First-principles data

r²SCAN gives La3Co2Sn7 (Cmmm) a mean local plus induced spin moment per Co atom of 0.71 Bohr magnetons.

r2SCAN+U predicts that EuPdTl₂ (Cmcm) has a mean local plus induced spin moment per Eu atom of 7.21 Bohr magnetons.

r²SCAN predicts that NaVS₂ (R3m) has a mean local plus induced spin moment per V atom of 2 Bohr magnetons.

r²SCAN predicts that TiCoNiGe (F4̄3m) (remark: With all its spins parallel, the crystal lies 49 meV per spin above this order in r2SCAN, which is far more than in the model. So its spins don't follow the model, and none of these values can be relied on) has a mean local plus induced spin moment per Co atom of 1.52 Bohr magnetons.

r²SCAN gives Mn₂Si (I4/mmm) (remark: With all its spins parallel, the crystal lies 122 meV per spin above this order in r2SCAN, which is far less than in the model. So its spins don't follow the model, and none of these values can be relied on) a mean local plus induced spin moment per Mn atom of 2.66 Bohr magnetons.

r²SCAN gives NbV₂Ga₄ (I4/mmm) (remark: With all its spins parallel, the crystal lies 128 meV per spin above this order in r2SCAN, which is far less than in the model. So its spins don't follow the model, and none of these values can be relied on) a mean local plus induced spin moment per V atom of 1.6 Bohr magnetons.

r2SCAN+U+rVV10 predicts that FeAuI₄ (I4̄) has a mean local plus induced spin moment per Fe atom of 5 Bohr magnetons.

r2SCAN+U predicts that NH₄NaMnP₂O₇·3H₂O (Cc) has a mean local plus induced spin moment per Mn atom of 5 Bohr magnetons.

r2SCAN+U+rVV10 gives Li4VBr6F (Cm) a mean local plus induced spin moment per V atom of 2 Bohr magnetons.

r²SCAN predicts that Sr₂InRuO₆ (C2/m) has a mean local plus induced spin moment per Ru atom of 3 Bohr magnetons.

r²SCAN predicts that BaGd2Si3O10 (P21/m) has a mean local plus induced spin moment per Gd atom of 7 Bohr magnetons.

r²SCAN gives Ba₂AlRuO₆ (Fm3̄m) a mean local plus induced spin moment per Ru atom of 2.88 Bohr magnetons.